With r2SCAN, we obtain for Nb3P2 (P4/m) a bulk modulus B of 198 GPa. With r2SCAN, we obtain for HfCr2 (Fd-3m) (no spin) a bulk modulus B of 202 GPa.